DFT results

At the rev-vdW-DF2 level, NO* on Al-terminated θ-CuAl$_{2}$(001) (remark: this method missed its lab check on binding energies; some starts fell apart, so it may be short-lived) shows a harmonic free energy of adsorption at 10 Pa (200 °C) of -2.10 eV, a harmonic free energy of adsorption at 10 Pa (300 °C) of -1.84 eV and a harmonic free energy of adsorption at 10 Pa (400 °C) of -1.59 eV.

At the r²SCAN level, an In atom (bonded to 6 O; 3.75 Å from the defect) at an O vacancy holding one H (charge +1; as H on metal; the missing O was bonded to 1 In and 2 Zn; nearest metals Zn at 1.5 Å, Zn at 1.6 Å, In at 2.5 Å, Ga at 2.9 Å and Zn at 3.4 Å) in low-density amorphous InGaZnO$_{4}$ (5.53 g/cm³) (remark: not checked against measurements; a learned potential made the glass; without the cell's charged background, about 0.2 eV higher per unit of positive charge; with the core hole its sign may differ) shows an initial-state In 1s binding-energy shift (relative to its element's mean in the defect-free film) of 0.38 eV and an initial-state In 1s binding-energy shift (relative to the same atom without the defect) of 0.19 eV.

According to HSE, diffusion of interstitial C in beta-Ga$_{2}$O$_{3}$ (space group C2/m, no. 12) (path: the lowest for long-range travel along one line, charge 0) (remark: not checked against measurements) has a lowest principal value of the saddle's elastic dipole less the ground state's orientation average (positive if it expands the crystal) of -11.7 eV, a middle principal value of the saddle's elastic dipole less the ground state's orientation average (positive if it expands the crystal) of 8.8 eV and a highest principal value of the saddle's elastic dipole less the ground state's orientation average (positive if it expands the crystal) of 12.4 eV.

According to rev-vdW-DF2, the band of the bend of CH bonded to two C and Hf (mixed with the C-C stretch of CH bonded to two C and Hf; O-C stretch of CH3 bonded to O; the 2nd highest in wavenumber of 5 such; 6 modes per cell) at the reacting site after the step O-H* + Hf(MeCp)2Me(OMe) → O-Hf(MeCp)2(OMe)* + CH4 on (101)-oriented alpha-cristobalite SiO$_{2}$ with 4.9 Q3 Si-OH surface sites per nm² (1.6 nm² cell) (remark: not checked against measurements; the product may have lower forms) has an infrared intensity (per cell, field normal to the surface) of 76 km/mol.

At the LAK ΔSCF on r2SCAN geometries level, an O atom (neighbours Zn at 1.93 Å (which has 4 O), Zn at 1.97 Å (4 O), In at 2.08 Å (5 O)) in amorphous In-Zn-O with In:Zn = 1:5 (defect-free, quenched sample 1) (remark: not checked against measurements; a learned potential made the glass) shows a core-level O 1s binding-energy shift (relative to its element's mean in the defect-free film) of -0.30 eV.

According to DD-RSH-CAM, substitutional In on the Hf site (InHf) in 1T-HfS$_{2}$ (remark: a lower state may be missing; a charge may not be stable; this method missed its lab check) has a transition level above valence band (+1/-1) of 0.08 eV and a transition level below conduction band (+1/-1) of 1.97 eV.

At the harmonic transition-state theory on RPBE//rev-vdW-DF2 level, CH$_{3}$C(C)OH* → CH$_{2}$C(C)OH* + H* on Cu(111) shows a log10 of the forward rate constant in s⁻¹ (200 °C) of -6.6, a log10 of the forward rate constant in s⁻¹ (300 °C) of -3.3, a log10 of the forward rate constant in s⁻¹ (400 °C) of -0.9 and a log10 of the backward rate constant in s⁻¹ (300 °C, per site at unit coverages) of 5.3.

According to HSE06 ΔSCF on r2SCAN geometries, the C–vacancy complex (CAs–VAs) in GaAs (charge 0, atom: Ga with 1 C at 1.98 Å and 2 As at 2.46 Å, 2.0 Å from the defect) (remark: such values missed their lab check, which had only other elements; one k-point can split like atoms by about 0.3 eV) has a core-level Ga 2p binding-energy shift (relative to the perfect crystal) of 0.48 eV.

At the DD-PBE0 on HSE06 geometries level, a vacancy of Sn in rutile SnO2 (space group P42/mnm) (charge -2, spin 1, about Ci symmetry, nucleus: Sn with 6 O at 2.02 to 2.08 Å, 2.07 Å from the atom with the most spin, mean of 2 alike) (remark: this charge is never the stable one; the isotropic part lacks core polarization) shows an isotropic ¹¹⁹Sn hyperfine coupling a of 117 MHz and an axial ¹¹⁹Sn hyperfine coupling b (A∥ = a + 2b) of 2.67 MHz.

At the HSE level, oxygen interstitial (O_i) in a-In-Ga-Zn-O with In:Ga:Zn = 2:3:1 (at a site where it rests at charge 0 as a peroxide ion, with O bonded to Ga at 2.11 Å, In at 2.20 Å, In at 2.54 Å, and O bonded to Ga at 2.16 Å, In at 2.17 Å, In at 2.48 Å, Fermi level at the conduction band minimum, against ½O2) (remark: a learned potential made the glass; not checked against measurements, and a related check on crystals missed; one site in one model) shows a formation energy (charge 0) of 0.95 eV.

According to PBEsol on r2SCAN+rVV10 geometries, a vacancy of O at the 180° domain wall on (11-20) in wurtzite ZnO (the armchair inversion boundary, charge +2, one defect per 116 Å² of wall, wall moving held flat) (remark: not checked against measurements) has a barrier for the same area of wall without the defect of 0.956 eV.

According to r²SCAN, a Zn atom (neighbours O at 1.89, 2.04 and 2.09 Å; nearest metal Zn at 2.56 Å; 2.07 Å from the defect) at an O vacancy (charge +1; the missing O was bonded to 1 In, 1 Ga and 2 Zn; nearest metals Zn at 1.8 Å, Zn at 2.1 Å, In at 2.1 Å, Ga at 2.4 Å and Zn at 3.5 Å) in amorphous multicomponent oxide with In, Ga and Zn cations in a mole ratio of 1:1:2 (remark: a learned potential made the glass; it may ionize in a larger cell; this form is never the stable one in HSE06) has a net s spin on the atom (in its PAW sphere) of 0.043 electrons, a net p spin on the atom (in its PAW sphere) of 0.046 electrons and a net d spin on the atom (in its PAW sphere) of 0.013 electrons.

At the ωB97X-D3(BJ) level, the transition state of the gas-phase protolysis Si(CH3)3(N(CH3)2) + CH3OH → Si(CH3)3(OCH3) + HN(CH3)2 (singlet path) shows a magnitude of the imaginary frequency of 580 cm-1 and a total Hirshfeld charge on the first reactant's atoms of 0.19 e.

At the B3LYP-D4/C-PCM with no outer waters level, [Bi(C$_{2}$H$_{5}$NO$_{2}$)(OH)(H$_{2}$O)$_{3}$]²⁺(aq) (distorted pentagonal pyramidal, singlet, ligand bound by 2 carboxyl O, protonated at amine N; ligand, in any protonation state: glycinate) shows a O-H bond length of the most positive H of 0.973 Å, a zero-point energy of 440.4 kJ/mol and a coordination number of Bi of 6.

At the r²SCAN level, V_O–S complex near the a-SiO$_{2}$/a-InGaZnO$_{4}$ interface, model 2 (0.5 Å into the amorphous InGaZnO4 from interface 1) (remark: one site in one model; the glass itself may hold the carrier; includes a wider rearrangement of the stack; the same calculation in HSE06 missed its lab check) shows a transition level above valence band of amorphous InGaZnO4 (+2/0) of 0.48 eV.

At the rev-vdW-DF2 level, the cyclo[CH$_{2}$CH$_{2}$CH$_{2}$CHCH](a) → cyclo[CH$_{2}$CH$_{2}$CHCHCH](a) + H(a) step on a NbSi$_{2}$(10$\bar{1}$2) slab with Si termination (remark: this method missed its lab check; the barrier may be too low, as DFT didn't follow the whole path) shows an activation barrier from the adsorbed reactant of 0.80 eV and an energy of the transition state relative to the gas-phase reactant of -0.30 eV.

At the GGA-PBEsol level, decohesion at a (0001) layer of zinc atoms substituting for cobalt in hexagonal Co (space group P6$_{3}$/mmc, no. 194) (4.78 Zn per nm² or 1 per 4 primitive cells of the plane, neutral cell, cut between atomic planes 1.98 Å apart) (remark: not checked against measurements) shows a relaxed work of separation (both faces together) of 4.45 J/m².

According to HSE06 on r2SCAN geometries, the three-layer twin on (111) in cubic AlAs (space group F$\bar{4}$3m, no. 216) (both faces together) (remark: not checked against measurements) has a fault energy of 20.6 mJ/m².

At the rev-vdW-DF2//r2SCAN+rVV10 level, the reaction 1/2 F2(g) → F(surface) on W(110) slab, initially bare, with F surface coverage of 3.5 atoms per square nanometre (0.85 nm² cell) (remark: r2SCAN+rVV10 missed its lab check) shows a mean reaction energy (from zero up to this coverage) of -3.92 eV and a mean reaction energy (from 1.2 per nm² up to this coverage) of -3.94 eV.

According to HSE, O interstitial in amorphous In-Ga-O (In:Ga = 1:2) (at a site where it rests at charge 0 as a peroxide ion, with O bonded to Ga at 1.91 Å, Ga at 1.94 Å, and O bonded to Ga at 1.99 Å, Ga at 2.03 Å, Fermi level at the conduction band minimum, against ½O2) (remark: a learned potential made the glass; not checked against measurements, and a related check on crystals missed; one site in one model) has a formation energy (charge 0) of 1.06 eV and a formation energy (charge -2) of -0.94 eV.

According to r2SCAN+rVV10//rev-vdW-DF2, CH$_{3}$CHCH$_{2}$ adsorbed on the (110) facet of Al$_{3}$Ti with Al as the terminating layer (remark: the same calculation in rev-vdW-DF2 missed its lab check) has an adsorption energy (negative if bound) of -0.43 eV and a formation energy (against CH4(g) and H2(g)) of 2.74 eV.

At the r2SCAN+rVV10 level, 2D SnTe (monolayer, SnS prototype) (at +4% strain along the armchair axis with the other axis held, in a form with no polar shift, on the polar form's lattice) (remark: not checked against measurements) shows an energy relative to the polar form of 74.13 meV per 4-atom cell.

According to PBE0-D3(BJ)//ωB97X-D3(BJ), the reactant complex of the gas-phase reaction Si(OCH3)3(CH2CH2CH3) + Si(OH)(NH2)3 → Si(NH2)3(OSi(OCH3)2(CH2CH2CH3)) + CH3OH (singlet; second reactant: a molecular model of a silanol on nitride; surface modeled: silicon nitride) (remark: not checked against measurements) has an enthalpy at 298 K relative to the separated reactants of -35.9 kJ/mol.

According to DD-PBE0 on HSE06 geometries, the Zn–H complex (Zn$_\text{Si}$–H$_\text{i}$) in Si (charge 0, spin 1/2, about C1 symmetry, nucleus: Zn with 1 H at 1.75 Å and 3 Si at 2.33 to 2.39 Å, part of the defect, 2.39 Å from the atom with the most spin) (remark: probably depends on the cell's size; the sign means little, as η is near 1) has a quadrupole coupling eQVzz/h of ⁶⁷Zn of -36.6 MHz.

At the r2SCAN+rVV10 + transition-state theory with a kT/h prefactor level, an O vacancy near the interface of amorphous HfO2 on amorphous Al2O3 (1.9 Å into the amorphous Al2O3 from interface 1, total charge 0, reaction: the O vacancy + H2 → 2 H on its cations) (remark: one path at one site in one model; not checked against measurements) shows a log10 of the zero-point-corrected forward rate per second (at 125 °C) of 3.8, a log10 of the zero-point-corrected forward rate per second (at 400 °C) of 7.8, a log10 of the zero-point-corrected reverse rate per second (at 125 °C) of -11.5 and a log10 of the zero-point-corrected reverse rate per second (at 400 °C) of -1.3.

According to a collision-limit estimate on CCSD(T)//PBE0-D3(BJ), the gas-phase reaction Ru(CO)4(PH3) → Ru(CO)3(PH3) + CO (remark: not checked against measurements) has a log10 of an upper bound on the high-pressure rate constant in s⁻¹ (200 °C) of 4.0, a log10 of an upper bound on the high-pressure rate constant in s⁻¹ (300 °C) of 6.4 and a log10 of an upper bound on the high-pressure rate constant in s⁻¹ (400 °C) of 8.1.

At the HSE06 (partly with r2SCAN force constants) + T-matrix and Boltzmann transport level, V_Si in 4H-SiC (4H polytype, quasi-cubic (k) Si site, charge +2, no free-carrier scattering, averaged over directions) (remark: the same calculation in r2SCAN missed its lab check on dopants that give free carriers; the defect's scattering is probably a little low; the change in the bonds probably reaches beyond the atoms calculated; rough, as its electronic state depends on the k-points; a lower structure may have been missed; this charge state may not be the stable one) shows a lattice thermal conductivity at 300 K (1e17 defects/cm³) of 469 W/(m K), a lattice thermal conductivity at 300 K (1e18 defects/cm³) of 447 W/(m K), a lattice thermal conductivity at 300 K (1e19 defects/cm³) of 326 W/(m K) and a lattice thermal conductivity at 300 K (1e20 defects/cm³) of 140 W/(m K).

At the r2SCAN-D4//ωB97X-D3(BJ) level, the gas-phase reaction SiCl3(CH2CH2CH3) + Si(NH2)(OSiH3)3 → Si(OSiH3)3(NHSiCl2(CH2CH2CH3)) + HCl (second reactant: a molecular model of an amino group on oxide; surface modeled: silicon oxynitride) (remark: not checked against measurements) shows a reaction enthalpy at 298 K of 8.8 kJ/mol.

At the transition-state theory on r2SCAN+rVV10 level, the reaction O-H* + Ti(NMe2)4 → O-Ti(NMe2)3* + HNMe2 (Ti(NMe2)4 = tetrakis(dimethylamido)titanium) on Cu2O(100) with 5.6 bridging OH per nm² (a model of copper's native oxide) (1.43 nm² cell, gas at 10 Pa) (remark: this method missed its lab check on sticking probabilities) shows a log10 of the net rate per site in s⁻¹, ignoring competing reactions (150 °C) of 4.2, a log10 of the net rate per site in s⁻¹, ignoring competing reactions (250 °C) of 4.2, a log10 of the net rate per site in s⁻¹, ignoring competing reactions (350 °C) of 3.6 and a log10 of the net rate per site in s⁻¹, ignoring competing reactions (450 °C) of 2.6.

According to r2SCAN+rVV10//rev-vdW-DF2, the reaction TiCl* → Ti* + Cl* on Si/Ti-terminated C54-TiSi2(131) (axes a < b < c) (remark: the same calculation in rev-vdW-DF2 missed its lab check) has an activation barrier from the adsorbed reactant of 0.88 eV.

According to GGA-PBEsol, H at the coherent interface of Ir(111) with Ru(0001) (one solute atom per 0.77 nm², matched at 1:1 surface cells, rotated by 0°, Ru strained by 0.5% and 0.5%) (remark: not checked against measurements; an idealized interface, with no sites tried inside the Ru) has a segregation energy from an interstitial site in bulk Ir (negative if bound) (most stable site) of -0.35 eV.

According to rev-vdW-DF2//r2SCAN+rVV10, the reaction C3H7Cl2OSi* + H* → C3H8Cl2OSi at a full inhibitor layer of trichloro(propyl)silane (bound by Si(nPr)Cl3 + H* → SiC3H7Cl2* + HCl; 2.7 per nm²) on amorphous Al2O3 with 7.2 OH per nm² (1.11 nm² cell) (remark: r2SCAN+rVV10 missed its lab check on layers' densities and losses; one patch of a glass that a learned potential made; the slab has a lower form) has an activation barrier of 0.67 eV, a reaction energy (to the adsorbed products) of 0.65 eV, a reaction energy (to the separated products) of 1.55 eV and a desorption energy of the gaseous product of 0.90 eV.